{"formula": "FePt", "sg": "P-6m2, no. 187", "xc": "rVV10", "density of states within about 0.2 eV of the Fermi energy [states/eV per atom]": 0.896, "Fermi velocity averaged over the Fermi surface [10⁵ m/s]": 3.560, "spin polarisation in the vicinity of the Fermi level [%]": -56.89, "largest atomic spin magnetic moment [Bohr magnetons]": 2.858, "lab value": "FePt (CuAuI type, P4/mmm): ordered moment 2.8 μB (for Fe, 300 K, ordered, moment parallel to c, neutron diffraction)"}
{"formula": "WCrN", "sg": "P4/nmm, no. 129", "case": "+2% uniaxial deformation along [110], cell otherwise fixed", "xc": "PBE", "density of states within about 0.2 eV of the Fermi energy [states/eV per atom]": 0.525, "E(ε) − E(0) [meV per atom]": 7.534, "longitudinal stress in uniaxial tension (+) or compression (−) [GPa]": 11.82}